Simulation summary

According to r2SCAN+rVV10, NO on an initially clean (110) surface of GaAs (adsorbed without dissociation, 0.74/nm²) (remark: this method missed its lab check) has an adsorption energy (negative if bound) of -0.52 eV.

At the RPBE-D3//r2SCAN+rVV10 level, NH$_2$ adsorbed on H-terminated Ge(111), with one H on each top Ge atom (adsorbed without dissociation, 0.80/nm²) (remark: not checked against measurements; at best metastable, as a reacted form is lower in r2SCAN+rVV10; a bond of the surface opens) shows an adsorption energy (negative if bound) of -0.72 eV.

At the rev-vdW-DF2 level, Ir(CH2CHCH2)3 adsorbed on Ir(211) precovered with 2.2 CH2CHCH2 per nm² (1.82 nm² cell) (remark: this method missed its lab check on clean surfaces) shows an adsorption energy (negative if bound) of -2.69 eV and a change in adsorption energy from the clean surface (positive if weaker) of 2.83 eV.

At the r2SCAN+rVV10//rev-vdW-DF2 level, Co(CH$_2$CHCH$_2$)(CO)$_3$ adsorbed on Si-terminated CoSi$_2$(111) precovered with 8.1 H per nm² (cell cross-section 1.49 nm^2) (remark: the same calculation in rev-vdW-DF2 missed its lab check on clean surfaces; the layer has a lower arrangement that the search missed) shows an adsorption energy (negative if bound) of -1.20 eV.

According to r2SCAN+rVV10//rev-vdW-DF2, (CH3)2NNH2 adsorbed on Ru(0001) precovered with 0.6 cymene per nm² (1.59 nm² cell, cymene: p-cymene) (remark: the same calculation in rev-vdW-DF2 missed its lab check on clean surfaces) has an adsorption energy (negative if bound) of -1.75 eV.

At the rev-vdW-DF2 level, cyclohexa-1,3-diene on Mo(110) pre-covered with N(CH$_3$)$_2$ at 3.6 per nm² (1.12 nm² cell, chd: 1,3-cyclohexadiene) (remark: this method missed its lab check on clean surfaces; the layer rearranges into a higher form than its reference, and a lower one may exist) shows an adsorption energy (negative if bound) of -1.18 eV and a change in adsorption energy from the clean surface (positive if weaker) of 1.49 eV.

At the rev-vdW-DF2 level, MeCpH(ads) on Rh(100) (MeCpH: 1-methylcyclopentadiene) (remark: this method missed its lab check) shows an adsorption energy (negative if bound) of -2.65 eV and a formation energy (against CH4(g) and H2(g)) of 3.82 eV.

At the RPBE-D3//r2SCAN+rVV10 level, NO on an initially clean (100) surface of MgO (adsorbed without dissociation, 0.71/nm²) (remark: not checked against measurements) shows an adsorption energy (negative if bound) of -0.30 eV.

At the RPBE-D3//r2SCAN+rVV10 level, TaCl$_5$ on bare tetragonal rutile TiO$_2$(110) (adsorbed without dissociation, 0.87/nm²) (remark: not checked against measurements; depends on the slab's thickness; at best metastable, as a reacted form is lower in r2SCAN+rVV10) shows an adsorption energy (negative if bound) of -0.72 eV.

According to HSE06-D3//r2SCAN+rVV10, ZrCp(NMe2)3 adsorbed on hydroxylated monoclinic HfO2(001), with 7.6 bridging OH per nm² (adsorbed without dissociation, 0.95/nm²) (remark: not checked against measurements; at best metastable, as a reacted form is lower in r2SCAN+rVV10) has an adsorption energy (negative if bound) of -1.60 eV.

According to r2SCAN+rVV10, SiH$_2$Cl$_2$ adsorbed on graphite(0001) (adsorbed without dissociation, 0.77/nm²) (remark: not checked against measurements) has an adsorption energy (negative if bound) of -0.37 eV.

At the rev-vdW-DF2 level, Ni(dmap)2 adsorbed on Ni/Si-terminated NiSi(111) precovered with 5.2 Cl per nm² (1.54 nm² cell, dmap: 1-dimethylamino-2-propoxide) (remark: this method missed its lab check on clean surfaces; the layer rearranges into a higher form than its reference, and a lower one may exist; the search may have missed a lower arrangement of the layer) shows an adsorption energy (negative if bound) of -2.71 eV.

According to r2SCAN+rVV10, AlMe2(OiPr) adsorbed on 4H-SiC(0001), with one H on each top Si atom (adsorbed without dissociation, 1.02/nm²) (remark: not checked against measurements; counts from the monomer, though the vapour can be largely dimers) has an adsorption energy (negative if bound) of -0.48 eV.

According to RPBE//rev-vdW-DF2, TaCl$_5$ on the N(CH$_3$)$_2$-modified TaSi$_2$(10-12) slab (silicon termination, initial N(CH$_3$)$_2$ surface density 3.9 per nm²) (cell cross-section 1.53 nm^2) (remark: the same calculation in rev-vdW-DF2 missed its lab check on clean surfaces) has an adsorption energy (negative if bound) of 0.33 eV.

According to optB88-vdW//rev-vdW-DF2, Co(acac)3 adsorbed on Co/Si-terminated CoSi(100) precovered with 14.1 Si per nm² (1.56 nm² cell, acac: acetylacetonate) (remark: the same calculation in rev-vdW-DF2 missed its lab check on clean surfaces; the surface itself rearranges) has an adsorption energy (negative if bound) of -1.18 eV and a change in adsorption energy from the clean surface (positive if weaker) of 1.13 eV.

At the rev-vdW-DF2 level, Al(CH$_3$CH(CH$_2$)CH$_3$)Br$_2$* on D0₂₃-ZrAl$_3$(110) (Al-terminated) (remark: this method missed its lab check) shows an adsorption energy (negative if bound) of -2.19 eV and a formation energy (against Al(s), HBr(g), CH4(g) and H2(g)) of -1.79 eV.

At the RPBE//rev-vdW-DF2 level, CH$_3$* on Al/Co-terminated CoAl(110) precovered with 7.7 Al(CH$_3$)/nm² (cell cross-section 0.91 nm^2) (remark: the same calculation in rev-vdW-DF2 missed its lab check on clean surfaces) shows an adsorption energy (negative if bound) of 0.11 eV and a change in adsorption energy from the clean surface (positive if weaker) of 1.80 eV.

At the RPBE//rev-vdW-DF2 level, H2 adsorbed on Al-terminated Al3Ta(110) precovered with 2.9 I per nm² (1.4 nm² cell) (remark: the same calculation in rev-vdW-DF2 missed its lab check on clean surfaces) shows an adsorption energy (negative if bound) of 0.03 eV and a change in adsorption energy from the clean surface (positive if weaker) of 0.01 eV.

At the optB88-vdW//rev-vdW-DF2 level, atomic Cl adsorbed on Si-terminated IrSi(011) (axes b < a < c) precovered with 19.1 Ir per nm² (cell cross-section 1.57 nm^2) (remark: the same calculation in rev-vdW-DF2 missed its lab check on clean surfaces) shows an adsorption energy (negative if bound) of -3.35 eV and a change in adsorption energy from the clean surface (positive if weaker) of 0.25 eV.

According to optB88-vdW//rev-vdW-DF2, SiCl$_4$ on the PF$_3$-modified NiSi$_2$(111) slab (silicon termination, initial PF$_3$ surface density 1.7 per nm²) (cell cross-section 1.15 nm^2) (remark: the same calculation in rev-vdW-DF2 missed its lab check on clean surfaces) has an adsorption energy (negative if bound) of -0.62 eV and a change in adsorption energy from the clean surface (positive if weaker) of -0.10 eV.

At the rev-vdW-DF2//r2SCAN+rVV10 level, Cl$_2$ adsorbed on Cl-terminated Si(111), with one Cl on each top Si atom (adsorbed without dissociation, 0.87/nm²) (remark: not checked against measurements) shows an adsorption energy (negative if bound) of -0.15 eV.

At the r2SCAN+rVV10//rev-vdW-DF2 level, SiH$_2$Cl$_2$ adsorbed on a silicon-terminated C54 TiSi$_2$(111) surface already carrying 4.4 CH$_3$CH(CH$_3$)O per square nanometer (cell cross-section 1.36 nm^2) (remark: the same calculation in rev-vdW-DF2 missed its lab check on clean surfaces; the surface itself rearranges; the layer rearranges into a lower form than its reference; an adsorbed state may be short-lived; the search may have missed a lower arrangement of the layer) shows an adsorption energy (negative if bound) of -0.26 eV.

According to ωB97M-V//r2SCAN+rVV10, atomic N adsorbed on bare InAs(110) (coverage 0.64 per nm²) (remark: the same calculation in r2SCAN+rVV10 missed its lab check; a bond of the surface opens) has an adsorption energy (negative if bound) of -2.65 eV and an adsorption energy (against half a free N2 molecule) of 2.36 eV.

According to HSE06-D3//r2SCAN+rVV10, ClF$_3$ on a free-standing WS$_2$ monolayer (adsorbed without dissociation, 0.72/nm²) (remark: not checked against measurements) has an adsorption energy (negative if bound) of -0.33 eV.

At the optB88-vdW//rev-vdW-DF2 level, Al(C2H5)3 adsorbed on Al-terminated Al3Ti(110) precovered with 2.9 N(CH3)2 per nm² (1.4 nm² cell) (remark: the same calculation in rev-vdW-DF2 missed its lab check on clean surfaces; it may split as it lands) shows an adsorption energy (negative if bound) of -0.96 eV.

According to r2SCAN+rVV10//rev-vdW-DF2, WOF$_4$ adsorbed on the O-precovered (12.9 nm⁻²), Si-terminated (112) surface of tetragonal WSi$_2$ (cell cross-section 1.24 nm^2) (remark: the same calculation in rev-vdW-DF2 missed its lab check on clean surfaces; the surface itself rearranges; it may split as it lands; may include a further rebuilding of the surface) has an adsorption energy (negative if bound) of -0.79 eV and a change in adsorption energy from the clean surface (positive if weaker) of -0.16 eV.

According to rev-vdW-DF2//r2SCAN+rVV10, Zr(NEtMe)4 adsorbed on bare InP(110) (adsorbed without dissociation, 0.51/nm²) (remark: the same calculation in r2SCAN+rVV10 missed its lab check) has an adsorption energy (negative if bound) of -1.70 eV.

At the r2SCAN+rVV10 level, GaEt3 adsorbed on bare AlN(10-10) (adsorbed without dissociation, 1.08/nm²) (remark: not checked against measurements; at best metastable, as a reacted form is lower in r2SCAN+rVV10) shows an adsorption energy (negative if bound) of -2.82 eV.

At the rev-vdW-DF2//r2SCAN+rVV10 level, SiH2(NHtBu)2 adsorbed on bare wurtzite ZnO(10-10) (adsorbed without dissociation, 0.54/nm²) (remark: not checked against measurements; at best metastable, as a reacted form is lower in r2SCAN+rVV10) shows an adsorption energy (negative if bound) of -2.65 eV.

According to ωB97M-V//r2SCAN+rVV10, MeOH adsorbed on zinc-blende ZnS(110), with one H2S for each top Zn, a third of them split into SH and H (adsorbed without dissociation, 0.82/nm²) (remark: not checked against measurements; the surface is metastable, as it has a lower form) has an adsorption energy (negative if bound) of -0.58 eV.

At the ωB97M-V//r2SCAN+rVV10 level, SiH2(NEt2)2 adsorbed on a free monolayer of h-BN (adsorbed without dissociation, 0.74/nm²) (remark: not checked against measurements) shows an adsorption energy (negative if bound) of -0.75 eV.

At the RPBE-D3//r2SCAN+rVV10 level, RuCp2 adsorbed on hydroxylated α-Al2O3(0001), with 5.1 terminal OH and 5.1 bridging OH per nm² (adsorbed without dissociation, 0.73/nm²) (remark: not checked against measurements; a bond of the surface opens) shows an adsorption energy (negative if bound) of -0.94 eV.